Calculated properties

MnMg4Te4Se [I-4] / r²SCAN+rVV10 / me* (DOS) 1.5 m0 / electron effective density of states (Nc) at 300 K 4.7e+19 cm⁻³ / splitting between the lowest CB and the next like-spin CB 0.00 eV / valence-band hole effective mass 2.8 m0 / density of states effective mass of holes 6.6 m0 / 300 K effective density of valence-band states NV 4.2e+20 cm⁻³